Relaxed structures from a DFT study of Ni(EtCp)2 adsorbed on Al/Ni-terminated NiAl(110) precovered with 7.3 CH3 per nm²

They can include metastable forms and reference structures, such as a clean host or a free molecule. Learned potentials proposed many of the starting structures, and made any amorphous part.

A slab (Al56C26H54Ni57, net moment 1.8 μB), relaxed in rev-vdW-DF2 with the first 56 atoms held:
193
Lattice="14.112 0 0 -4.704 11.6418 0 0 0 27.5" pbc="T T F"
Ni 0 0 6
Ni 7.056 0 6
Al 4.704 0.832 6
Al 11.76 0.832 6
Ni 2.352 1.663 6
Ni 9.408 1.663 6
Al 0 2.495 6
Al 7.056 2.495 6
Ni 4.704 3.326 6
Ni 11.76 3.326 6
Al 2.352 4.158 6
Al 9.408 4.158 6
Ni 0 4.989 6
Ni 7.056 4.989 6
Al -2.352 5.821 6
Al 4.704 5.821 6
Ni 2.352 6.652 6
Ni 9.408 6.652 6
Al 0 7.484 6
Al 7.056 7.484 6
Ni -2.352 8.316 6
Ni 4.704 8.316 6
Al 2.352 9.147 6
Al 9.408 9.147 6
Ni 0 9.979 6
Ni 7.056 9.979 6
Al -2.352 10.81 6
Al 4.704 10.81 6
Ni 3.528 0 8.037
Ni 10.584 0 8.037
Al 1.176 0.832 8.037
Al 8.232 0.832 8.037
Ni 5.88 1.663 8.037
Ni 12.936 1.663 8.037
Al 3.528 2.495 8.037
Al 10.584 2.495 8.037
Ni 1.176 3.326 8.037
Ni 8.232 3.326 8.037
Al -1.176 4.158 8.037
Al 5.88 4.158 8.037
Ni 3.528 4.989 8.037
Ni 10.584 4.989 8.037
Al 1.176 5.821 8.037
Al 8.232 5.821 8.037
Ni -1.176 6.652 8.037
Ni 5.88 6.652 8.037
Al 3.528 7.484 8.037
Al 10.584 7.484 8.037
Ni 1.176 8.316 8.037
Ni 8.232 8.316 8.037
Al -1.176 9.147 8.037
Al 5.88 9.147 8.037
Ni -3.528 9.979 8.037
Ni 3.528 9.979 8.037
Al 1.176 10.81 8.037
Al 8.232 10.81 8.037
Al 4.695 0.786 10.01
Al 11.753 0.785 10.011
Al 2.374 4.132 9.971
Al 9.429 4.13 9.97
Al 0.036 7.461 9.986
Al 7.091 7.46 9.986
Ni 0.018 9.946 10.027
Ni 7.077 9.947 10.029
Al -2.339 10.79 10.025
Al 4.717 10.788 10.025
Ni 0.052 0.001 10.09
Ni 7.106 0 10.088
Ni 2.333 1.623 10.127
Ni 9.389 1.621 10.125
Al 0.009 2.483 10.111
Al 7.065 2.481 10.108
Ni 4.717 3.31 10.083
Ni 11.774 3.309 10.085
Ni 0.003 4.953 10.106
Ni 7.057 4.951 10.104
Al -2.327 5.789 10.128
Al 4.727 5.789 10.122
Ni 2.415 6.649 10.126
Ni 9.472 6.648 10.124
Ni -2.346 8.262 10.118
Ni 4.706 8.259 10.116
Al 2.383 9.131 10.083
Al 9.442 9.132 10.088
Ni 5.778 1.56 11.909
Ni 12.835 1.558 11.914
Ni 1.291 3.426 11.941
Ni 8.344 3.417 11.941
Ni 5.975 6.728 11.949
Ni 3.434 4.902 11.954
Ni 10.485 4.889 11.952
Al 1.177 5.856 12.033
Al 8.232 5.851 12.027
Ni -1.068 6.739 11.953
Ni 1.141 8.319 11.978
Ni 8.196 8.315 11.978
Al -1.155 9.179 12.034
Al 5.9 9.172 12.027
Ni -3.47 10.009 11.98
Ni 3.579 9.998 11.973
Ni -1.169 11.629 11.995
Ni 5.888 11.627 11.994
Al 3.551 2.426 12.101
Al 10.606 2.42 12.101
Al 1.207 10.767 12.089
Al 8.267 10.766 12.094
Al 1.103 0.888 12.336
Al 8.155 0.881 12.33
Al -1.159 4.112 12.291
Al 5.896 4.109 12.291
Al 10.626 7.433 12.329
Al 3.565 7.438 12.353
C 2.695 3.68 13.676
C 9.738 3.663 13.681
C 7.412 6.948 13.675
C 0.357 6.962 13.685
C -1.908 10.216 13.708
C 5.145 10.206 13.694
H 1.65 3.631 14.043
H 8.692 3.604 14.041
H 3.12 4.64 14.031
H 10.159 4.62 14.048
H -0.702 6.897 14.012
H 6.344 6.889 13.978
H 0.746 7.941 14.037
H 7.798 7.927 14.033
H -2.965 10.169 14.041
H 4.085 10.157 14.018
H -1.513 11.201 14.036
H 5.529 11.202 14
H 3.233 2.9 14.255
H 10.278 2.878 14.252
C -1.195 4.128 14.337
C 5.865 4.115 14.339
H 0.891 6.203 14.292
H 7.93 6.188 14.292
H -1.37 9.467 14.322
H 5.683 9.473 14.329
C 0.88 1.047 14.358
C 7.888 1.007 14.355
C 3.557 7.429 14.406
C 10.605 7.404 14.377
H 7.192 1.816 14.613
H 0.208 1.876 14.623
H 7.459 0.069 14.744
H 5.448 3.17 14.72
H 12.513 3.177 14.715
H -1.826 4.945 14.721
H 5.25 4.942 14.727
H 10.024 8.268 14.731
H 0.439 0.126 14.767
H -0.191 4.248 14.772
H 6.874 4.218 14.768
H 3.123 6.51 14.829
H 10.141 6.495 14.79
H -2.498 7.479 14.813
H 4.575 7.518 14.817
H 2.968 8.28 14.788
H 1.843 1.214 14.869
H 8.837 1.193 14.885
H 11.782 1.064 15.284
H 7.946 9.865 15.283
H 10.532 0.151 16.12
C 8.29 10.267 16.236
C 11.455 0.734 16.291
H 6.377 6.897 16.309
H 10.343 2.559 16.698
H 8.023 5.089 16.805
C 7.807 11.47 16.85
H 9.865 8.795 16.873
H 8.755 6.677 17.149
H 4.84 8.977 17.057
C 9.304 9.704 17.07
C 11.134 1.949 17.158
H 12.017 2.592 17.29
C 6.583 6.622 17.356
C 7.965 5.975 17.455
H 5.813 5.871 17.617
C 5.458 8.895 17.95
Ni 7.437 9.744 18.127
C 8.526 11.629 18.074
H 10.78 1.644 18.155
C 6.379 7.83 18.221
C 9.445 10.546 18.211
H 8.185 5.644 18.481
H 13.088 0.791 18.792
C 5.494 9.817 19.037
H -3.989 10.385 19.045
H 4.915 10.734 19.116
C 6.991 8.117 19.481
H 7.754 7.516 19.969
C 6.446 9.337 19.985
H 6.722 9.822 20.918

A slab (Al56C26H54Ni57, net moment 1.8 μB), relaxed in rev-vdW-DF2 with the first 56 atoms held:
193
Lattice="14.112 0 0 -4.704 11.6418 0 0 0 27.5" pbc="T T F"
Ni 0 0 6
Ni 7.056 0 6
Al 4.704 0.832 6
Al 11.76 0.832 6
Ni 2.352 1.663 6
Ni 9.408 1.663 6
Al 0 2.495 6
Al 7.056 2.495 6
Ni 4.704 3.326 6
Ni 11.76 3.326 6
Al 2.352 4.158 6
Al 9.408 4.158 6
Ni 0 4.989 6
Ni 7.056 4.989 6
Al -2.352 5.821 6
Al 4.704 5.821 6
Ni 2.352 6.652 6
Ni 9.408 6.652 6
Al 0 7.484 6
Al 7.056 7.484 6
Ni -2.352 8.316 6
Ni 4.704 8.316 6
Al 2.352 9.147 6
Al 9.408 9.147 6
Ni 0 9.979 6
Ni 7.056 9.979 6
Al -2.352 10.81 6
Al 4.704 10.81 6
Ni 3.528 0 8.037
Ni 10.584 0 8.037
Al 1.176 0.832 8.037
Al 8.232 0.832 8.037
Ni 5.88 1.663 8.037
Ni 12.936 1.663 8.037
Al 3.528 2.495 8.037
Al 10.584 2.495 8.037
Ni 1.176 3.326 8.037
Ni 8.232 3.326 8.037
Al -1.176 4.158 8.037
Al 5.88 4.158 8.037
Ni 3.528 4.989 8.037
Ni 10.584 4.989 8.037
Al 1.176 5.821 8.037
Al 8.232 5.821 8.037
Ni -1.176 6.652 8.037
Ni 5.88 6.652 8.037
Al 3.528 7.484 8.037
Al 10.584 7.484 8.037
Ni 1.176 8.316 8.037
Ni 8.232 8.316 8.037
Al -1.176 9.147 8.037
Al 5.88 9.147 8.037
Ni -3.528 9.979 8.037
Ni 3.528 9.979 8.037
Al 1.176 10.81 8.037
Al 8.232 10.81 8.037
Al 4.695 0.785 10.01
Al 11.751 0.787 10.011
Al 2.374 4.131 9.97
Al 9.428 4.132 9.972
Al 0.035 7.462 9.985
Al 7.092 7.46 9.988
Ni 0.018 9.946 10.027
Ni 7.076 9.949 10.024
Al -2.34 10.79 10.026
Al 4.717 10.79 10.02
Ni 0.048 0.001 10.09
Ni 7.108 0.002 10.089
Ni 2.332 1.621 10.126
Ni 9.388 1.623 10.126
Al 0.008 2.482 10.111
Al 7.065 2.483 10.109
Ni 4.718 3.311 10.084
Ni 11.772 3.31 10.086
Ni 0.004 4.954 10.104
Ni 7.059 4.953 10.107
Al -2.329 5.791 10.127
Al 4.729 5.789 10.126
Ni 2.415 6.649 10.125
Ni 9.47 6.649 10.13
Ni -2.349 8.262 10.12
Ni 4.706 8.259 10.113
Al 2.384 9.132 10.084
Al 9.438 9.131 10.085
Ni 5.778 1.561 11.909
Ni 12.831 1.557 11.913
Ni 1.293 3.423 11.941
Ni 8.344 3.42 11.943
Ni 3.433 4.898 11.954
Ni 10.484 4.896 11.955
Al 1.177 5.856 12.031
Al 8.23 5.854 12.037
Ni -1.072 6.741 11.951
Ni 5.981 6.734 11.954
Ni 1.14 8.319 11.976
Ni 8.198 8.319 11.981
Al -1.157 9.18 12.034
Al 5.902 9.173 12.018
Ni -3.48 10.001 11.974
Ni 3.586 10.009 11.973
Ni -1.17 11.627 11.996
Ni 5.879 11.627 11.994
Al 3.55 2.423 12.1
Al 10.605 2.422 12.103
Al 1.208 10.767 12.087
Al 8.259 10.767 12.096
Al 1.1 0.884 12.33
Al 8.153 0.887 12.334
Al -1.158 4.118 12.271
Al 5.896 4.11 12.295
Al 3.568 7.438 12.341
Al 10.624 7.438 12.348
C 2.683 3.664 13.678
C 9.75 3.666 13.688
C 0.359 6.964 13.682
C 7.409 6.954 13.693
C -1.884 10.22 13.713
C 5.115 10.213 13.674
H 1.638 3.61 14.041
H 3.107 4.621 14.04
H 10.169 4.628 14.042
H -0.701 6.898 14.007
H 6.347 6.899 14.014
H 0.746 7.945 14.033
H 7.804 7.933 14.037
H -2.941 10.167 14.041
H 4.055 10.165 14.002
H -1.495 11.21 14.034
H 5.515 11.195 14.006
H 8.705 3.608 14.052
H 3.221 2.88 14.254
H 10.297 2.888 14.262
C -1.179 4.125 14.312
C 5.859 4.121 14.342
H 0.892 6.206 14.289
H 7.935 6.193 14.303
H -1.341 9.477 14.33
H 5.645 9.456 14.284
C 0.849 1.012 14.353
C 7.872 1.016 14.358
C 3.552 7.419 14.393
C 10.618 7.418 14.398
H 0.16 1.822 14.63
H 7.16 1.815 14.606
H 0.415 0.077 14.74
H 7.453 0.074 14.748
H 5.432 3.18 14.723
H 12.549 3.162 14.679
H -0.176 4.255 14.747
H -1.822 4.927 14.705
H 5.249 4.953 14.725
H 6.867 4.217 14.776
H 3.124 6.492 14.806
H 10.132 6.52 14.812
H -2.479 7.457 14.822
H 4.562 7.523 14.82
H 2.945 8.26 14.765
H 10.068 8.295 14.775
H 1.804 1.183 14.878
H 8.81 1.222 14.899
H 8.171 9.97 15.311
H 10.776 0.724 15.763
H 6.7 9.708 16.242
C 7.758 10.008 16.342
C 11.635 0.84 16.419
H 4.412 10.557 16.675
H 8.376 7.982 16.836
C 7.817 11.428 16.82
H 11.566 3.018 16.96
H 3.53 9.04 16.966
C 12.049 2.048 17.052
C 8.5 9.004 17.222
H 9.579 9.214 17.252
C 3.861 9.979 17.432
C 13.488 0.365 17.702
H 2.963 10.555 17.7
C 13.198 1.753 17.846
H -4.517 11.475 18.194
H 8.121 9.031 18.255
H 5.57 9.037 18.38
H -0.365 2.46 18.463
Ni 11.506 0.616 18.555
H 8.62 0.928 18.619
C 4.73 9.697 18.657
C 9.452 0.612 19.243
C 5.271 10.925 19.33
H 4.14 9.125 19.397
C 10.236 1.463 20.077
H 10.099 2.534 20.204
C 6.385 10.97 20.231
H 7.006 10.12 20.507
C 11.248 0.666 20.693
H 12.016 1.022 21.375

A slab (Al56C26H54Ni57, net moment 1.8 μB), relaxed in rev-vdW-DF2 with the first 56 atoms held:
193
Lattice="14.112 0 0 -4.704 11.6418 0 0 0 27.5" pbc="T T F"
Ni 0 0 6
Ni 7.056 0 6
Al 4.704 0.832 6
Al 11.76 0.832 6
Ni 2.352 1.663 6
Ni 9.408 1.663 6
Al 0 2.495 6
Al 7.056 2.495 6
Ni 4.704 3.326 6
Ni 11.76 3.326 6
Al 2.352 4.158 6
Al 9.408 4.158 6
Ni 0 4.989 6
Ni 7.056 4.989 6
Al -2.352 5.821 6
Al 4.704 5.821 6
Ni 2.352 6.652 6
Ni 9.408 6.652 6
Al 0 7.484 6
Al 7.056 7.484 6
Ni -2.352 8.316 6
Ni 4.704 8.316 6
Al 2.352 9.147 6
Al 9.408 9.147 6
Ni 0 9.979 6
Ni 7.056 9.979 6
Al -2.352 10.81 6
Al 4.704 10.81 6
Ni 3.528 0 8.037
Ni 10.584 0 8.037
Al 1.176 0.832 8.037
Al 8.232 0.832 8.037
Ni 5.88 1.663 8.037
Ni 12.936 1.663 8.037
Al 3.528 2.495 8.037
Al 10.584 2.495 8.037
Ni 1.176 3.326 8.037
Ni 8.232 3.326 8.037
Al -1.176 4.158 8.037
Al 5.88 4.158 8.037
Ni 3.528 4.989 8.037
Ni 10.584 4.989 8.037
Al 1.176 5.821 8.037
Al 8.232 5.821 8.037
Ni -1.176 6.652 8.037
Ni 5.88 6.652 8.037
Al 3.528 7.484 8.037
Al 10.584 7.484 8.037
Ni 1.176 8.316 8.037
Ni 8.232 8.316 8.037
Al -1.176 9.147 8.037
Al 5.88 9.147 8.037
Ni -3.528 9.979 8.037
Ni 3.528 9.979 8.037
Al 1.176 10.81 8.037
Al 8.232 10.81 8.037
Al 4.696 0.786 10.011
Al 11.752 0.786 10.013
Al 2.375 4.131 9.97
Al 9.43 4.133 9.971
Al 0.036 7.459 9.986
Al 7.093 7.461 9.988
Ni 0.016 9.944 10.024
Ni 7.076 9.949 10.027
Al -2.34 10.789 10.026
Al 4.717 10.79 10.021
Ni 0.049 0 10.089
Ni 7.105 0.002 10.088
Ni 2.333 1.621 10.125
Ni 9.391 1.625 10.124
Al 0.009 2.481 10.111
Al 7.065 2.484 10.11
Ni 4.719 3.312 10.086
Ni 11.773 3.309 10.087
Ni 0.004 4.951 10.105
Ni 7.059 4.953 10.109
Al -2.328 5.789 10.126
Al 4.729 5.79 10.126
Ni 2.416 6.647 10.125
Ni 9.471 6.648 10.128
Ni -2.348 8.26 10.119
Ni 4.708 8.26 10.115
Al 2.383 9.129 10.081
Al 9.438 9.131 10.085
Ni 5.776 1.556 11.912
Ni 12.834 1.557 11.914
Ni 1.293 3.421 11.941
Ni 8.347 3.425 11.943
Ni 3.433 4.898 11.954
Ni 10.487 4.896 11.954
Al 1.178 5.853 12.032
Al 8.232 5.857 12.037
Ni -1.07 6.736 11.952
Ni 5.982 6.738 11.954
Ni 1.142 8.315 11.975
Ni 8.198 8.319 11.982
Al -1.155 9.176 12.033
Al 5.902 9.177 12.024
Ni -3.479 9.999 11.974
Ni 3.582 10 11.969
Ni -1.168 11.625 11.996
Ni 5.874 11.629 11.999
Al 3.551 2.422 12.1
Al 10.606 2.421 12.106
Al 1.206 10.759 12.08
Al 8.26 10.767 12.095
Al 1.103 0.883 12.329
Al 8.159 0.881 12.307
Al -1.157 4.112 12.283
Al 5.895 4.114 12.293
Al 3.568 7.437 12.347
Al 10.625 7.436 12.341
C 2.686 3.668 13.677
C 9.748 3.667 13.684
C 0.359 6.957 13.684
C 7.414 6.963 13.692
C -1.882 10.214 13.712
C 5.12 10.226 13.68
H 1.642 3.616 14.043
H 8.702 3.614 14.045
H 3.113 4.626 14.037
H 10.171 4.628 14.041
H -0.701 6.891 14.009
H 6.352 6.91 14.012
H 0.746 7.937 14.035
H 7.81 7.941 14.041
H -2.94 10.157 14.035
H 4.06 10.162 14.001
H -1.498 11.206 14.033
H 5.503 11.217 14.009
C 7.761 1.022 14.311
H 3.225 2.885 14.251
H 10.293 2.888 14.259
C -1.181 4.11 14.326
C 5.861 4.133 14.341
H 0.891 6.198 14.291
H 7.937 6.199 14.302
H -1.34 9.473 14.332
H 5.659 9.481 14.298
C 0.865 1.013 14.355
C 3.553 7.426 14.399
C 10.623 7.409 14.39
H 6.89 1.668 14.493
H 0.149 1.8 14.629
H 7.526 0.034 14.738
H 0.467 0.064 14.744
H 5.399 3.213 14.731
H 12.531 3.156 14.702
H -1.811 4.923 14.718
H 5.28 4.989 14.718
H -0.176 4.229 14.759
H 6.871 4.194 14.776
H 3.124 6.5 14.815
H 10.131 6.515 14.803
H -2.474 7.441 14.816
H 4.564 7.528 14.824
H 2.949 8.268 14.772
H 10.08 8.29 14.766
H 1.815 1.219 14.874
H 8.608 1.451 14.87
H 8.012 10.408 15.194
H 10.239 0.701 15.882
H 6.756 9.885 16.311
C 7.731 10.402 16.27
C 11.127 1.013 16.425
C 12.254 0.178 16.721
H 8.812 8.569 16.722
H 4.302 10.514 16.814
H 9.78 10.041 16.932
C 11.341 2.294 17.01
H 10.656 3.139 16.972
H 3.562 8.929 17.134
C 8.773 9.614 17.059
C 13.167 0.967 17.49
C 3.862 9.879 17.598
C 12.605 2.265 17.672
H 0.011 0.63 17.882
H 2.95 10.379 17.956
H 8.538 9.619 18.135
H -1.055 3.087 18.22
H 5.722 9.068 18.365
Ni 11.287 0.801 18.56
C 4.852 9.637 18.737
H 8.428 0.753 19.052
C 5.341 10.879 19.424
C 9.373 0.496 19.524
H 4.378 8.984 19.494
C 6.563 10.996 20.164
C 10.175 1.376 20.311
H 7.306 10.209 20.278
H 9.941 2.411 20.549
C 11.346 0.667 20.712
H 12.163 1.064 21.309

A slab (Al56C26H54Ni57, net moment 1.8 μB), relaxed in rev-vdW-DF2 with the first 56 atoms held:
193
Lattice="14.112 0 0 -4.704 11.6418 0 0 0 27.5" pbc="T T F"
Ni 0 0 6
Ni 7.056 0 6
Al 4.704 0.832 6
Al 11.76 0.832 6
Ni 2.352 1.663 6
Ni 9.408 1.663 6
Al 0 2.495 6
Al 7.056 2.495 6
Ni 4.704 3.326 6
Ni 11.76 3.326 6
Al 2.352 4.158 6
Al 9.408 4.158 6
Ni 0 4.989 6
Ni 7.056 4.989 6
Al -2.352 5.821 6
Al 4.704 5.821 6
Ni 2.352 6.652 6
Ni 9.408 6.652 6
Al 0 7.484 6
Al 7.056 7.484 6
Ni -2.352 8.316 6
Ni 4.704 8.316 6
Al 2.352 9.147 6
Al 9.408 9.147 6
Ni 0 9.979 6
Ni 7.056 9.979 6
Al -2.352 10.81 6
Al 4.704 10.81 6
Ni 3.528 0 8.037
Ni 10.584 0 8.037
Al 1.176 0.832 8.037
Al 8.232 0.832 8.037
Ni 5.88 1.663 8.037
Ni 12.936 1.663 8.037
Al 3.528 2.495 8.037
Al 10.584 2.495 8.037
Ni 1.176 3.326 8.037
Ni 8.232 3.326 8.037
Al -1.176 4.158 8.037
Al 5.88 4.158 8.037
Ni 3.528 4.989 8.037
Ni 10.584 4.989 8.037
Al 1.176 5.821 8.037
Al 8.232 5.821 8.037
Ni -1.176 6.652 8.037
Ni 5.88 6.652 8.037
Al 3.528 7.484 8.037
Al 10.584 7.484 8.037
Ni 1.176 8.316 8.037
Ni 8.232 8.316 8.037
Al -1.176 9.147 8.037
Al 5.88 9.147 8.037
Ni -3.528 9.979 8.037
Ni 3.528 9.979 8.037
Al 1.176 10.81 8.037
Al 8.232 10.81 8.037
Al 4.695 0.787 10.011
Al 11.751 0.786 10.011
Al 2.372 4.133 9.971
Al 9.429 4.131 9.97
Al 0.036 7.462 9.987
Al 7.091 7.462 9.985
Ni 0.018 9.949 10.027
Ni 7.073 9.947 10.027
Al -2.339 10.79 10.023
Al 4.716 10.791 10.025
Ni 0.051 0.002 10.089
Ni 7.105 0.002 10.089
Ni 2.332 1.623 10.125
Ni 9.388 1.622 10.126
Al 0.008 2.483 10.108
Al 7.064 2.483 10.11
Ni 4.716 3.311 10.084
Ni 11.773 3.311 10.084
Ni 0.001 4.953 10.105
Ni 7.058 4.954 10.105
Al -2.328 5.79 10.127
Al 4.727 5.791 10.127
Ni 9.47 6.649 10.124
Ni 2.415 6.651 10.128
Ni -2.348 8.261 10.117
Ni 4.707 8.263 10.119
Al 2.383 9.133 10.086
Al 9.44 9.132 10.084
Ni 5.776 1.561 11.912
Ni 12.834 1.563 11.909
Ni 1.286 3.421 11.941
Ni 8.345 3.421 11.941
Ni 3.427 4.896 11.954
Ni 10.486 4.896 11.953
Al 1.174 5.854 12.03
Al 8.232 5.856 12.03
Ni -1.072 6.737 11.952
Ni 5.985 6.742 11.95
Ni 1.141 8.321 11.981
Ni 8.193 8.321 11.976
Al -1.155 9.178 12.029
Al 5.898 9.181 12.033
Ni -3.474 10.009 11.975
Ni 3.58 10.007 11.977
Ni -1.173 11.629 11.995
Ni 5.883 11.628 11.996
Al 3.549 2.424 12.101
Al 10.605 2.423 12.101
Al 1.204 10.769 12.093
Al 8.262 10.77 12.087
Al 1.097 0.888 12.336
Al 8.154 0.885 12.336
Al -1.161 4.112 12.295
Al 5.897 4.117 12.283
Al 3.567 7.441 12.345
Al 10.619 7.439 12.331
C 2.686 3.668 13.68
C 9.74 3.665 13.679
C 0.361 6.956 13.686
C 7.424 6.973 13.679
C -1.941 10.207 13.693
C 5.159 10.221 13.708
H 1.639 3.614 14.042
H 8.694 3.613 14.04
H 3.109 4.626 14.042
H 10.164 4.623 14.04
H -0.695 6.903 14.022
H 6.367 6.908 14.012
H 0.764 7.935 14.024
H 7.813 7.954 14.028
H -3.01 10.157 13.994
H 4.103 10.17 14.041
H -1.558 11.19 14.035
H 5.553 11.207 14.034
H 3.223 2.884 14.253
H 10.276 2.882 14.256
C -1.195 4.128 14.343
C 5.879 4.149 14.326
H 0.894 6.194 14.289
H 7.962 6.217 14.285
H -1.429 9.451 14.322
H 5.699 9.474 14.323
C 0.829 1.012 14.363
C 7.904 1.015 14.363
C 3.571 7.411 14.394
C 10.62 7.412 14.38
H 0.145 1.832 14.622
H 7.236 1.849 14.621
H 0.381 0.081 14.745
H 5.492 3.194 14.707
H 12.498 3.184 14.727
H -1.813 4.956 14.724
H 5.238 4.957 14.711
H 7.447 0.09 14.75
H -0.189 4.234 14.776
H 6.883 4.286 14.754
H 3.087 6.51 14.803
H 10.184 6.49 14.797
H 4.589 7.441 14.812
H -2.467 7.488 14.774
H 3.028 8.285 14.787
H 10.044 8.262 14.78
H 1.779 1.181 14.895
H 8.86 1.167 14.891
H 4.827 0.855 15.217
H 0.511 10.059 15.428
C 4.467 1.092 16.232
H 4.244 2.168 16.264
H 3.528 0.54 16.392
H 1.128 7.659 16.515
C 0.845 9.886 16.45
H -2.936 10.232 16.728
H 6.471 1.195 17.027
H -2.427 7.594 17.02
C 1.174 8.62 17.021
C 5.504 0.726 17.293
C 1.008 10.893 17.454
C -2.582 9.745 17.635
C -2.314 8.354 17.789
Ni -0.491 9.455 18.107
H 2.392 0.809 18.27
H 5.219 1.157 18.267
C 1.554 8.836 18.379
C 1.449 10.231 18.646
C -2.302 10.404 18.877
C -1.859 8.141 19.125
H 1.849 8.067 19.089
C 2.174 0.215 19.172
H 1.094 0.363 19.363
H -1.554 7.189 19.551
H 1.657 10.72 19.596
C -1.854 9.4 19.794
H 4.048 0.602 20.22
C 2.968 0.756 20.361
H 2.791 1.833 20.491
H -1.54 9.57 20.821
H 2.679 0.258 21.298
